First-principles data

When the gas-phase reaction InMe2(NEtMe) → InMe2(NHMe) + C2H4 is calculated with transition-state theory on ωB97M(2)//PBE0-D3(BJ) (remark: not checked against measurements), the log10 of the first-order rate coefficient at the high-pressure limit, in s⁻¹, at 200 °C is -16.3, the log10 of the first-order rate coefficient at the high-pressure limit, in s⁻¹, at 300 °C is -11.1 and the log10 of the first-order rate coefficient at the high-pressure limit, in s⁻¹, at 400 °C is -7.5. We ran transition-state theory on r2SCAN-D4//PBE0-D3(BJ) on the gas-phase reaction Sc(iBu)3 → ScH(iBu)2 + Me2C=CH2 (remark: not checked against measurements; the saddle lies below the separated products) and found that its log10 of the first-order rate coefficient at the high-pressure limit, in s⁻¹, at 200 °C is 6.2, its log10 of the first-order rate coefficient at the high-pressure limit, in s⁻¹, at 300 °C is 7.5 and its log10 of the first-order rate coefficient at the high-pressure limit, in s⁻¹, at 400 °C is 8.3. When the gas-phase reaction Sn(vinyl)Cl3 → SnHCl3 + C2H2 is calculated with transition-state theory on ωB97M-V//PBE0-D3(BJ) (remark: not checked against measurements), the log10 of the first-order rate coefficient at the high-pressure limit, in s⁻¹, at 200 °C is -26.1, the log10 of the first-order rate coefficient at the high-pressure limit, in s⁻¹, at 300 °C is -19.1 and the log10 of the first-order rate coefficient at the high-pressure limit, in s⁻¹, at 400 °C is -14.2. When the gas-phase reaction Lu(NMe2)3 → LuH(NMe2)2 + MeN=CH2 is calculated with transition-state theory on CCSD(T)//PBE0-D3(BJ) (remark: not checked against measurements; the saddle lies below the separated products), the log10 of the first-order rate coefficient at the high-pressure limit, in s⁻¹, at 200 °C is -1.2, the log10 of the first-order rate coefficient at the high-pressure limit, in s⁻¹, at 300 °C is 2.3 and the log10 of the first-order rate coefficient at the high-pressure limit, in s⁻¹, at 400 °C is 4.8. We ran transition-state theory on r2SCAN-D4//PBE0-D3(BJ) on the gas-phase reaction HfCl3(NHMe) → HfHCl3 + HN=CH2 (remark: not checked against measurements; the saddle lies below the separated products) and found that its log10 of the first-order rate coefficient at the high-pressure limit, in s⁻¹, at 200 °C is -9.4, its log10 of the first-order rate coefficient at the high-pressure limit, in s⁻¹, at 300 °C is -4.7 and its log10 of the first-order rate coefficient at the high-pressure limit, in s⁻¹, at 400 °C is -2.0. We ran transition-state theory on CCSD(T)//PBE0-D3(BJ) on the gas-phase reaction SiCl3(NiPr2) → SiHCl3 + iPrN=CMe2 (remark: not checked against measurements) and found that its log10 of the first-order rate coefficient at the high-pressure limit, in s⁻¹, at 200 °C is -18.1, its log10 of the first-order rate coefficient at the high-pressure limit, in s⁻¹, at 300 °C is -12.6 and its log10 of the first-order rate coefficient at the high-pressure limit, in s⁻¹, at 400 °C is -8.8. When the gas-phase reaction BiH2(OiPr) → BiH + iPrOH is calculated with transition-state theory on CCSD(T)//PBE0-D3(BJ) (remark: not checked against measurements; the products need a change of spin), the log10 of the first-order rate coefficient at the high-pressure limit, in s⁻¹, at 200 °C is -2.8, the log10 of the first-order rate coefficient at the high-pressure limit, in s⁻¹, at 300 °C is 0.0 and the log10 of the first-order rate coefficient at the high-pressure limit, in s⁻¹, at 400 °C is 2.0. We ran transition-state theory on CCSD(T)//PBE0-D3(BJ) on the gas-phase reaction TaO(OiPr)3 → TaO(OH)(OiPr)2 + propene (remark: not checked against measurements) and found that its log10 of the first-order rate coefficient at the high-pressure limit, in s⁻¹, at 200 °C is -12.9, its log10 of the first-order rate coefficient at the high-pressure limit, in s⁻¹, at 300 °C is -8.1 and its log10 of the first-order rate coefficient at the high-pressure limit, in s⁻¹, at 400 °C is -4.6. When the gas-phase reaction AlMe2(iPr) → AlHMe2 + propene is calculated with transition-state theory on CCSD(T)//PBE0-D3(BJ) (remark: not checked against measurements), the log10 of the first-order rate coefficient at the high-pressure limit, in s⁻¹, at 200 °C is -2.3, the log10 of the first-order rate coefficient at the high-pressure limit, in s⁻¹, at 300 °C is 0.3 and the log10 of the first-order rate coefficient at the high-pressure limit, in s⁻¹, at 400 °C is 2.2. We ran transition-state theory on ωB97M(2)//PBE0-D3(BJ) on the gas-phase reaction InH2(iBu) → InH + isobutane (remark: not checked against measurements) and found that its log10 of the first-order rate coefficient at the high-pressure limit, in s⁻¹, at 200 °C is -11.2, its log10 of the first-order rate coefficient at the high-pressure limit, in s⁻¹, at 300 °C is -6.9 and its log10 of the first-order rate coefficient at the high-pressure limit, in s⁻¹, at 400 °C is -3.9. We ran transition-state theory on ωB97M(2)//ωB97M-V on the gas-phase reaction Pb(OtBu)4 → Pb(OH)(OtBu)3 + Me2C=CH2 (remark: not checked against measurements) and found that its log10 of the first-order rate coefficient at the high-pressure limit, in s⁻¹, at 200 °C is -11.3, its log10 of the first-order rate coefficient at the high-pressure limit, in s⁻¹, at 300 °C is -6.7 and its log10 of the first-order rate coefficient at the high-pressure limit, in s⁻¹, at 400 °C is -3.5. When the gas-phase reaction GeH3(NHtBu) → GeH2 + tBuNH2 is calculated with transition-state theory on PBE0-D3(BJ) (remark: not checked against measurements), the log10 of the first-order rate coefficient at the high-pressure limit, in s⁻¹, at 200 °C is -10.5, the log10 of the first-order rate coefficient at the high-pressure limit, in s⁻¹, at 300 °C is -6.3 and the log10 of the first-order rate coefficient at the high-pressure limit, in s⁻¹, at 400 °C is -3.4.